DFT results

- tetragonal In<sub>2</sub>AlAs<sub>3</sub> (No. 119), -3% [110] uniaxial strain, lateral dimensions fixed: HSE06@PBE calculated smallest direct gap 1.033 eV